Q: What does r²SCAN give for LaAuO2 [P63/mmc, No. 194]?
A: The per-atom electron population of the occupied La(5d) states is 1.1, the barycentre of the filled part of the La 5d band referenced to the valence band edge Ev is -2.82 eV, the per-atom electron population of the occupied La(4f) states is 0.2, the barycentre of the filled part of the La 4f band referenced to the valence band edge Ev is -1.61 eV, the per-atom electron population of the occupied Au(5d) states is 9.4 and the barycentre of the filled part of the Au 5d band referenced to the valence band edge Ev is -2.21 eV.

Task: estimate the r2SCAN+rVV10 result for CsAgPSe3 [P21/c, No. 14].
Answer: per-atom electron population of the occupied Cs(5p) states 6.0, barycentre of the filled part of the Cs 5p band referenced to the valence band edge Ev -8.01 eV, per-atom electron population of the occupied Ag(4d) states 9.8, barycentre of the filled part of the Ag 4d band referenced to the valence band edge Ev -3.46 eV, per-atom electron population of the occupied P(3p) states 3.0 and per-atom electron population of the occupied Se(4p) states 4.6

Task: estimate the r²SCAN result for Rh5Sn2Ge [Pbam].
Answer: per-atom electron population of the occupied Ge(4s) states 1.3, EF-referenced center of mass of the occupied Ge 4s partial DOS -9.72 eV, per-atom electron population of the occupied Ge(4p) states 2.7 and EF-referenced center of mass of the occupied Ge 4p partial DOS -4.30 eV

Task: estimate the r2SCAN+rVV10 result for RbAgHgSe2 [C2/m, No. 12].
Answer: per-atom electron population of the occupied Rb(4p) states 6.0, barycentre of the filled part of the Rb 4p band referenced to the valence band edge Ev -11.38 eV, per-atom electron population of the occupied Ag(4d) states 9.8, barycentre of the filled part of the Ag 4d band referenced to the valence band edge Ev -3.78 eV, per-atom electron population of the occupied Hg(5d) states 9.9 and barycentre of the filled part of the Hg 5d band referenced to the valence band edge Ev -7.18 eV

Q: What does r²SCAN give for YFeSn3 [Cmmm, No. 65]?
A: The per-atom electron population of the occupied Y(4d) states is 2.1, the EF-referenced center of mass of the occupied Y 4d partial DOS is -2.30 eV, the per-atom electron population of the occupied Fe(3d) states is 6.9, the EF-referenced center of mass of the occupied Fe 3d partial DOS is -2.33 eV, the per-atom electron population of the occupied Sn(5s) states is 1.4 and the EF-referenced center of mass of the occupied Sn 5s partial DOS is -7.83 eV.

Task: estimate the r2SCAN+rVV10 result for LaIn3Te4 [R-3m, No. 166].
Answer: per-atom electron population of the occupied La(5d) states 1.9, per-atom electron population of the occupied La(4f) states 0.2, EF-referenced center of mass of the occupied La 4f partial DOS -2.16 eV, per-atom electron population of the occupied In(5s) states 1.6, EF-referenced center of mass of the occupied In 5s partial DOS -4.27 eV and per-atom electron population of the occupied In(5p) states 1.4

Task: estimate the r²SCAN result for ZrTi3Au4 [P4mm, No. 99].
Answer: per-atom electron population of the occupied Zr(4d) states 3.2, EF-referenced center of mass of the occupied Zr 4d partial DOS -2.12 eV, per-atom electron population of the occupied Ti(3d) states 2.9, EF-referenced center of mass of the occupied Ti 3d partial DOS -1.47 eV, per-atom electron population of the occupied Au(5d) states 9.6 and EF-referenced center of mass of the occupied Au 5d partial DOS -5.15 eV

Q: What does r²SCAN give for CaMgAg6 [Pmm2, No. 25]?
A: The per-atom electron population of the occupied Ag(4d) states is 9.9 and the EF-referenced center of mass of the occupied Ag 4d partial DOS is -5.01 eV.

Q: What does r²SCAN give for CuInS2 [R3m]?
A: The per-atom electron population of the occupied Cu(3d) states is 9.7, the EF-referenced center of mass of the occupied Cu 3d partial DOS is -2.21 eV, the per-atom electron population of the occupied In(5s) states is 1.0, the EF-referenced center of mass of the occupied In 5s partial DOS is -7.86 eV, the per-atom electron population of the occupied In(5p) states is 1.5 and the per-atom electron population of the occupied S(3p) states is 4.7.

Q: What does r²SCAN give for Y5Ni2In [I4/mcm, No. 140]?
A: The per-atom electron population of the occupied Y(4d) states is 2.0, the EF-referenced center of mass of the occupied Y 4d partial DOS is -1.58 eV, the per-atom electron population of the occupied Ni(3d) states is 8.9, the EF-referenced center of mass of the occupied Ni 3d partial DOS is -1.91 eV, the per-atom electron population of the occupied In(5s) states is 1.2 and the EF-referenced center of mass of the occupied In 5s partial DOS is -5.76 eV.

Q: What does r²SCAN give for Ba4SnP [P4/mmm, No. 123]?
A: The per-atom electron population of the occupied P(3p) states is 4.9 and the EF-referenced center of mass of the occupied P 3p partial DOS is -2.38 eV.

Q: What does r2SCAN+rVV10 give for Fr2LiAlAs2 [Ibam, No. 72]?
A: The per-atom electron population of the occupied Al(3p) states is 1.9, the per-atom electron population of the occupied As(4s) states is 1.6, the barycentre of the filled part of the As 4s band referenced to the valence band edge Ev is -9.66 eV, the per-atom electron population of the occupied As(4p) states is 4.4 and the barycentre of the filled part of the As 4p band referenced to the valence band edge Ev is -1.48 eV.

Q: What does r²SCAN give for NaYb2OsO6 [Pmn21]?
A: The per-atom electron population of the occupied Yb(5d) states is 1.1, the barycentre of the filled part of the Yb 5d band referenced to the valence band edge Ev is -4.13 eV, the per-atom electron population of the occupied Yb(4f) states is 13.2, the barycentre of the filled part of the Yb 4f band referenced to the valence band edge Ev is -1.55 eV, the per-atom electron population of the occupied Os(5d) states is 5.2 and the barycentre of the filled part of the Os 5d band referenced to the valence band edge Ev is -4.67 eV.

Task: estimate the r2SCAN+rVV10 result for Rb4AuOBr [I4mm, No. 107].
Answer: per-atom electron population of the occupied Rb(4p) states 6.0, barycentre of the filled part of the Rb 4p band referenced to the valence band edge Ev -11.82 eV, per-atom electron population of the occupied Au(5d) states 10, barycentre of the filled part of the Au 5d band referenced to the valence band edge Ev -3.62 eV, per-atom electron population of the occupied O(2p) states 5.4 and barycentre of the filled part of the O 2p band referenced to the valence band edge Ev -0.62 eV

Q: What does r²SCAN give for Fe3Ni [P4/mmm, No. 123]?
A: The per-atom electron population of the occupied Fe(3d) states is 6.7, the EF-referenced center of mass of the occupied Fe 3d partial DOS is -2.74 eV, the per-atom electron population of the occupied Ni(3d) states is 8.8 and the EF-referenced center of mass of the occupied Ni 3d partial DOS is -2.37 eV.

Q: What does r2SCAN+rVV10 give for Fr2RbYCl6 [Fm-3m, No. 225]?
A: The per-atom electron population of the occupied Rb(4p) states is 6.0, the barycentre of the filled part of the Rb 4p band referenced to the valence band edge Ev is -7.95 eV, the per-atom electron population of the occupied Y(4d) states is 1.7, the per-atom electron population of the occupied Cl(3p) states is 5.6 and the barycentre of the filled part of the Cl 3p band referenced to the valence band edge Ev is -0.80 eV.

Task: estimate the r²SCAN result for NaPtPb2 [Cmcm, No. 63].
Answer: per-atom electron population of the occupied Pt(5d) states 9.1, EF-referenced center of mass of the occupied Pt 5d partial DOS -2.91 eV, per-atom electron population of the occupied Pb(6s) states 1.7, EF-referenced center of mass of the occupied Pb 6s partial DOS -8.42 eV, per-atom electron population of the occupied Pb(6p) states 2.5 and EF-referenced center of mass of the occupied Pb 6p partial DOS -2.71 eV

Q: What does r2SCAN+rVV10 give for Ba8GaN2 [C2/m, No. 12]?
A: The per-atom electron population of the occupied N(2p) states is 4.7 and the EF-referenced center of mass of the occupied N 2p partial DOS is -2.02 eV.

Q: What does r2SCAN+rVV10 give for Cs4PoSe [P4/mmm, No. 123]?
A: The per-atom electron population of the occupied Cs(5p) states is 6.0, the barycentre of the filled part of the Cs 5p band referenced to the valence band edge Ev is -8.63 eV, the per-atom electron population of the occupied Po(6p) states is 5.3, the barycentre of the filled part of the Po 6p band referenced to the valence band edge Ev is -0.28 eV, the per-atom electron population of the occupied Se(4p) states is 5.4 and the barycentre of the filled part of the Se 4p band referenced to the valence band edge Ev is -0.37 eV.

Task: estimate the r²SCAN result for LaCuGeN [P4/nmm, No. 129].
Answer: per-atom electron population of the occupied La(5d) states 1.7, EF-referenced center of mass of the occupied La 5d partial DOS -3.16 eV, per-atom electron population of the occupied La(4f) states 0.2, EF-referenced center of mass of the occupied La 4f partial DOS -2.27 eV, per-atom electron population of the occupied Cu(3d) states 9.7 and EF-referenced center of mass of the occupied Cu 3d partial DOS -3.60 eV

Task: estimate the r²SCAN result for antiperovskite Mn3InN [Pm-3m, No. 221].
Answer: per-atom electron population of the occupied N(2p) states 4.4 and EF-referenced center of mass of the occupied N 2p partial DOS -5.81 eV

Q: What does r²SCAN give for La12Y3Sc [P4/mmm, No. 123]?
A: The per-atom electron population of the occupied La(5d) states is 2.4, the EF-referenced center of mass of the occupied La 5d partial DOS is -0.96 eV, the per-atom electron population of the occupied La(4f) states is 0.1, the EF-referenced center of mass of the occupied La 4f partial DOS is -0.65 eV, the per-atom electron population of the occupied Y(4d) states is 1.7 and the EF-referenced center of mass of the occupied Y 4d partial DOS is -0.86 eV.

Task: estimate the r²SCAN result for TiMoGaC [P-6m2, No. 187].
Answer: per-atom electron population of the occupied Ga(4p) states 2.2, EF-referenced center of mass of the occupied Ga 4p partial DOS -3.23 eV, per-atom electron population of the occupied C(2p) states 3.2 and EF-referenced center of mass of the occupied C 2p partial DOS -4.75 eV

Q: What does r²SCAN give for Ba6Bi2Al12O27 [R3, No. 146]?
A: The per-atom electron population of the occupied Ba(5p) states is 5.9, the barycentre of the filled part of the Ba 5p band referenced to the valence band edge Ev is -10.50 eV, the per-atom electron population of the occupied Bi(6s) states is 1.7, the barycentre of the filled part of the Bi 6s band referenced to the valence band edge Ev is -8.10 eV, the per-atom electron population of the occupied Bi(6p) states is 1.4 and the barycentre of the filled part of the Bi 6p band referenced to the valence band edge Ev is -2.85 eV.

Q: What does r²SCAN give for Zr5Ru6Sn [Immm, No. 71]?
A: The per-atom electron population of the occupied Sn(5p) states is 2.7 and the EF-referenced center of mass of the occupied Sn 5p partial DOS is -4.21 eV.

Task: estimate the r2SCAN+rVV10 result for BaAg2VSe3S [P1, No. 1].
Answer: per-atom electron population of the occupied Se(4p) states 4.9, EF-referenced center of mass of the occupied Se 4p partial DOS -3.08 eV, per-atom electron population of the occupied S(3p) states 4.9 and EF-referenced center of mass of the occupied S 3p partial DOS -3.52 eV

Task: estimate the r²SCAN result for Sc3Cu4Ge2Si2 [Immm].
Answer: per-atom electron population of the occupied Sc(3d) states 1.9, EF-referenced center of mass of the occupied Sc 3d partial DOS -2.24 eV, per-atom electron population of the occupied Cu(3d) states 9.7, EF-referenced center of mass of the occupied Cu 3d partial DOS -3.69 eV, per-atom electron population of the occupied Ge(4s) states 1.5 and EF-referenced center of mass of the occupied Ge 4s partial DOS -9.32 eV

Q: What does r2SCAN+rVV10 give for CsZnSnCl5 [C2/c, No. 15]?
A: The per-atom electron population of the occupied Sn(5p) states is 1.3, the per-atom electron population of the occupied Cl(3p) states is 5.6 and the barycentre of the filled part of the Cl 3p band referenced to the valence band edge Ev is -2.77 eV.

Task: estimate the r²SCAN result for La2Y2Ag [I4/mmm, No. 139].
Answer: per-atom electron population of the occupied Ag(4d) states 9.7 and EF-referenced center of mass of the occupied Ag 4d partial DOS -5.12 eV

Task: estimate the r²SCAN result for Ca3AgIn3 [C2/m, No. 12].
Answer: per-atom electron population of the occupied Ag(4d) states 9.8, EF-referenced center of mass of the occupied Ag 4d partial DOS -5.16 eV, per-atom electron population of the occupied In(5s) states 1.5, EF-referenced center of mass of the occupied In 5s partial DOS -5.35 eV, per-atom electron population of the occupied In(5p) states 2.8 and EF-referenced center of mass of the occupied In 5p partial DOS -1.72 eV

Task: estimate the r²SCAN result for La10In3Sb3 [P-62m].
Answer: per-atom electron population of the occupied In(5p) states 2.3, EF-referenced center of mass of the occupied In 5p partial DOS -0.89 eV, per-atom electron population of the occupied Sb(5s) states 1.5, EF-referenced center of mass of the occupied Sb 5s partial DOS -9.21 eV, per-atom electron population of the occupied Sb(5p) states 3.6 and EF-referenced center of mass of the occupied Sb 5p partial DOS -2.55 eV

Q: What does r²SCAN give for ScTaFeRu [F-43m, No. 216]?
A: The per-atom electron population of the occupied Ru(4d) states is 7.4 and the EF-referenced center of mass of the occupied Ru 4d partial DOS is -2.96 eV.